compound  symmetry  theory  result
Tl3CeSe3  P21/m  r2SCAN+rVV10  electron occupation of the 6s subshell per thallium atom 1.8; occupied Tl 6s band center relative to the valence band maximum -5.61 eV; electron occupation of the 6p subshell per thallium atom 1.0; electron occupation of the 5d subshell per cerium atom 1.8; electron occupation of the 4f subshell per cerium atom 1.2; occupied Ce 4f band center relative to the valence band maximum -0.25 eV
monoclinic CsAcTe2O6  C2/c, monoclinic  r2SCAN  electron occupation of the 5s subshell per tellurium atom 1.2; occupied Te 5s band center relative to the valence band maximum -7.92 eV; electron occupation of the 5p subshell per tellurium atom 2.0; occupied Te 5p band center relative to the valence band maximum -3.75 eV; electron occupation of the 2p subshell per oxygen atom 4.9; occupied O 2p band center relative to the valence band maximum -1.96 eV
B2 TiPt  Pm-3m  r2SCAN  electron occupation of the 3d subshell per titanium atom 2.8; centroid of the occupied Ti 3d PDOS (E_F = 0) -2.65 eV; electron occupation of the 5d subshell per platinum atom 8.9; centroid of the occupied Pt 5d PDOS (E_F = 0) -4.24 eV
orthorhombic La3SbTe2  Immm, orthorhombic  r2SCAN+rVV10  electron occupation of the 5d subshell per lanthanum atom 2.1; electron occupation of the 4f subshell per lanthanum atom 0.2; centroid of the occupied La 4f PDOS (E_F = 0) -2.02 eV; electron occupation of the 5s subshell per antimony atom 1.5; centroid of the occupied Sb 5s PDOS (E_F = 0) -9.39 eV; electron occupation of the 5p subshell per antimony atom 3.7
tetragonal ReCuO4  I41cd, tetragonal  r2SCAN  electron occupation of the 3d subshell per copper atom 9.6; occupied Cu 3d band center relative to the valence band maximum -0.63 eV; electron occupation of the 5d subshell per rhenium atom 4.0; occupied Re 5d band center relative to the valence band maximum -6.80 eV; electron occupation of the 2p subshell per oxygen atom 4.8; occupied O 2p band center relative to the valence band maximum -5.03 eV
orthorhombic Mo5W6V  Immm, orthorhombic  r2SCAN  electron occupation of the 3d subshell per vanadium atom 3.9; centroid of the occupied V 3d PDOS (E_F = 0) -1.98 eV; electron occupation of the 5d subshell per tungsten atom 4.8; centroid of the occupied W 5d PDOS (E_F = 0) -2.96 eV; electron occupation of the 4d subshell per molybdenum atom 5.2; centroid of the occupied Mo 4d PDOS (E_F = 0) -3.04 eV
CoC4O4·6H2O  P21/c  r2SCAN+U+rVV10  electron occupation of the 3d subshell per cobalt atom 7.2; occupied Co 3d band center relative to the valence band maximum -1.93 eV; electron occupation of the 1s subshell per hydrogen atom 0.4; occupied H 1s band center relative to the valence band maximum -7.48 eV; electron occupation of the 2p subshell per carbon atom 2.3; occupied C 2p band center relative to the valence band maximum -5.12 eV
cebaite Ba3Ce2C5O15F2  -  r2SCAN+U  electron occupation of the 2p subshell per carbon atom 1.3; occupied C 2p band center relative to the valence band maximum -7.88 eV; electron occupation of the 2p subshell per oxygen atom 4.7; occupied O 2p band center relative to the valence band maximum -5.03 eV; electron occupation of the 2p subshell per fluorine atom 5.6; occupied F 2p band center relative to the valence band maximum -4.88 eV
rhombohedral Zr3HfSe8  R-3m, rhombohedral  r2SCAN+rVV10  electron occupation of the 5d subshell per hafnium atom 2.7; electron occupation of the 4d subshell per zirconium atom 2.7; electron occupation of the 4p subshell per selenium atom 4.5; occupied Se 4p band center relative to the valence band maximum -2.48 eV
triclinic TiCuF6  P-1, triclinic  r2SCAN+U  electron occupation of the 3d subshell per copper atom 9.0; occupied Cu 3d band center relative to the valence band maximum -2.71 eV; electron occupation of the 3d subshell per titanium atom 1.7; occupied Ti 3d band center relative to the valence band maximum -3.87 eV; electron occupation of the 2p subshell per fluorine atom 5.6; occupied F 2p band center relative to the valence band maximum -2.86 eV
monoclinic CuB2C8N8  C2/m, monoclinic  r2SCAN+rVV10  electron occupation of the 3d subshell per copper atom 9.2; occupied Cu 3d band center relative to the valence band maximum -2.29 eV; electron occupation of the 2p subshell per boron atom 2.3; occupied B 2p band center relative to the valence band maximum -6.55 eV; electron occupation of the 2p subshell per carbon atom 2.5; occupied C 2p band center relative to the valence band maximum -3.90 eV
tetragonal SnAuMg2La  I4mm, tetragonal  r2SCAN  electron occupation of the 5d subshell per lanthanum atom 2.2; centroid of the occupied La 5d PDOS (E_F = 0) -1.95 eV; electron occupation of the 4f subshell per lanthanum atom 0.2; centroid of the occupied La 4f PDOS (E_F = 0) -1.36 eV; electron occupation of the 5d subshell per gold atom 9.7; centroid of the occupied Au 5d PDOS (E_F = 0) -4.91 eV
monoclinic VZrTe4  P2/m, monoclinic  r2SCAN+rVV10  electron occupation of the 4d subshell per zirconium atom 2.9; electron occupation of the 3d subshell per vanadium atom 3.8; centroid of the occupied V 3d PDOS (E_F = 0) -1.60 eV; electron occupation of the 5s subshell per tellurium atom 1.8; centroid of the occupied Te 5s PDOS (E_F = 0) -10.95 eV; electron occupation of the 5p subshell per tellurium atom 4.3
TlThCl5  Immm  r2SCAN+rVV10  electron occupation of the 3p subshell per chlorine atom 5.4; occupied Cl 3p band center relative to the valence band maximum -1.64 eV
monoclinic W2AgLaO8  C2/m, monoclinic  r2SCAN  electron occupation of the 5d subshell per tungsten atom 3.1; occupied W 5d band center relative to the valence band maximum -4.47 eV; electron occupation of the 2p subshell per oxygen atom 4.8; occupied O 2p band center relative to the valence band maximum -2.78 eV
orthorhombic RhLa2Si3  Fmmm, orthorhombic  r2SCAN  electron occupation of the 5d subshell per lanthanum atom 2.1; centroid of the occupied La 5d PDOS (E_F = 0) -2.44 eV; electron occupation of the 4f subshell per lanthanum atom 0.2; centroid of the occupied La 4f PDOS (E_F = 0) -1.69 eV; electron occupation of the 4d subshell per rhodium atom 8.4; centroid of the occupied Rh 4d PDOS (E_F = 0) -2.44 eV